Computed values

crystal; system; theory; remark; result
a-InGaZnO4 cooled at a rate of 270 × 10¹² K/s; Ga atom (bonded to 4 O at 1.81 to 1.88 Å), defect-free, quenched sample 6; LAK on r²SCAN geometries; "such values missed their lab check; a learned potential made the glass"; nuclear quadrupole coupling constant C_Q of ⁷¹Ga 14.3 MHz
a-In–Ga–Zn–O with cation ratio In:Ga:Zn = 10:1:1; "Ga atom (bonded to 4 O; 2.35 Å from the defect) at interstitial H (charge +1; as a hydroxyl; nearest metals Ga at 2.4 Å, In at 2.6 Å, In at 2.9 Å, In at 3.1 Å and In at 3.3 Å)"; r2SCAN; "such values missed their lab check; a learned potential made the glass; includes a lasting rearrangement of the glass"; "nuclear quadrupole coupling constant C_Q of ⁷¹Ga 18.5 MHz; EFG tensor asymmetry 0.59"
amorphous In-Ga oxide (In:Ga = 3:1); "Ga atom (bonded to 4 O; 2.40 Å from the defect) at an O vacancy (charge +2; the missing O was bonded to 2 In and 1 Ga; nearest metals In at 2.1 Å, Ga at 2.4 Å, In at 2.8 Å, In at 3.1 Å and In at 3.5 Å)"; r2SCAN; "such values missed their lab check; a learned potential made the glass; includes a lasting rearrangement of the glass"; "nuclear quadrupole coupling constant C_Q of ⁷¹Ga 18.1 MHz; EFG tensor asymmetry 0.11"
a-In–Ga–Zn–O with cation ratio In:Ga:Zn = 1:3:2; "Ga atom (bonded to 4 O; 3.93 Å from the defect) at an O vacancy holding two H (charge +2; as one H on metal and a hydroxyl; the missing O was bonded to 2 Ga and 1 Zn; nearest metals Ga at 1.7 Å, Zn at 1.9 Å, Ga at 2.5 Å, Ga at 3.1 Å and In at 3.5 Å)"; r2SCAN; "such values missed their lab check; a learned potential made the glass"; "nuclear quadrupole coupling constant C_Q of ⁷¹Ga 16.5 MHz; EFG tensor asymmetry 0.53"
amorphous In-Ga-O with In:Ga = 1:1; "Ga atom (bonded to 5 O; 3.42 Å from the defect) at an O vacancy (charge +2; the missing O was bonded to 2 In and 1 Ga; nearest metals In at 2.2 Å, In at 2.4 Å, Ga at 2.8 Å, Ga at 3.1 Å and Ga at 3.4 Å)"; HSE06 on r²SCAN geometries; "such values missed their lab check; a learned potential made the glass; includes a lasting rearrangement of the glass"; nuclear quadrupole coupling constant C_Q of ⁷¹Ga -18.9 MHz
amorphous In-Ga-O with In:Ga = 2:1; "Ga atom (bonded to 5 O; 2.38 Å from the defect) at interstitial H (charge +1; as a hydroxyl; nearest metals Ga at 2.4 Å, In at 2.7 Å, Ga at 2.8 Å, Ga at 3.0 Å and In at 3.2 Å)"; LAK on r²SCAN geometries; "such values missed their lab check; a learned potential made the glass"; nuclear quadrupole coupling constant C_Q of ⁷¹Ga -22.3 MHz
amorphous Ga-Zn-O with Ga:Zn = 1:5; "Ga atom (bonded to 4 O; 3.97 Å from the defect) at interstitial H (charge +1; as a hydroxyl; nearest metals Zn at 2.4 Å, Zn at 2.5 Å, Zn at 2.5 Å, Zn at 2.6 Å and Zn at 2.6 Å)"; LAK on r²SCAN geometries; "such values missed their lab check; a learned potential made the glass"; nuclear quadrupole coupling constant C_Q of ⁷¹Ga -12.0 MHz
amorphous Ga-Zn-O with Ga:Zn = 5:1; "Ga atom (bonded to 5 O; 2.61 Å from the defect) at an O vacancy holding two H (charge 0; as two H on metals; the missing O was bonded to 2 Ga and 2 Zn; nearest metals Zn at 1.8 Å, Ga at 2.0 Å, Ga at 2.1 Å, Zn at 2.3 Å and Ga at 3.3 Å)"; HSE06 on r²SCAN geometries; "such values missed their lab check; a learned potential made the glass"; nuclear quadrupole coupling constant C_Q of ⁷¹Ga 23.9 MHz